Simulation summary

PBEsol gives GeSi2O6 (C2) (-1.2% biaxial strain in the (001) plane) a longest distance from Ge to its first shell of neighbours of 1.742 Å and a strain normal to the (001) plane of 0.453 %.